Simulation summary

1. gaseous GaMeF2⁺, doublet, cation of: difluoro(methyl)gallium: ωB97X-D3(BJ) zero-point energy 1.030 eV, lowest harmonic wavenumber 67 cm-1, highest harmonic wavenumber 3233 cm-1
2. gaseous TeH(tBu), name: (tert-butyl)hydridotellurium: ωB97X-D3(BJ) zero-point energy 3.510 eV
3. gaseous Sn(allyl)2, name: bis(allyl)tin: ωB97X-D3(BJ) zero-point energy 3.825 eV
4. gaseous FeH(CO)2⁻, triplet, anion of: dicarbonylhydridoiron: ωB97X-D3(BJ) zero-point energy 0.527 eV, lowest harmonic wavenumber 74 cm-1, highest harmonic wavenumber 1984 cm-1
5. gaseous Ge(CH2SiMe3)Cl3, name: trichloro(trimethylsilylmethyl)germane: ωB97X-D3(BJ) zero-point energy 3.923 eV
6. gaseous SnH2(NMe2)⁺, singlet, cation of: (dimethylamido)dihydridotin: ωB97X-D3(BJ) zero-point energy 2.635 eV
7. gaseous Mg(NMe2), name: (dimethylamido)magnesium: ωB97X-D3(BJ) zero-point energy 2.209 eV
8. gaseous CuCl(NH2)⁻, singlet, anion of: amidochlorocopper: ωB97X-D3(BJ) zero-point energy 0.676 eV, lowest harmonic wavenumber 135 cm-1, highest harmonic wavenumber 3557 cm-1